Simulation summary

crystal & space group & system & method & remark & highest phonon wavenumber at q = 0 (without LO–TO splitting) [cm-1] \\
\hline
Na6S5O & P3 & - & MACE-MPA-0 (machine-learned potential) & without LO-TO splitting & 669 \\
Ge3Hf3N8 & P-6 & - & PBE & without LO-TO splitting & 839 \\
CaLi2I4 & P-42m & - & PBEsol & without LO-TO splitting & 315 \\
MgCaF4 & Cmmm & +3.6% uniaxial deformation along [100], cell otherwise fixed & PBE & without LO-TO splitting & 437 \\
Li3K3PAs & R3m & - & PBEsol & without LO-TO splitting & 539 \\
WMoS2Te2 & P-6m2 & -1.5% biaxial strain parallel to (0001) & MACE-MPA-0+D3(BJ) (machine-learned potential) & without LO-TO splitting & 409 \\
CdSnS2 & P4/mmm & - & PET-OMAD-S (machine-learned potential) & without LO-TO splitting & 195 \\
MnCo & P-6m2 & +3% uniaxial strain along [0001], other dimensions held & PBEsol & without LO-TO splitting & 274 \\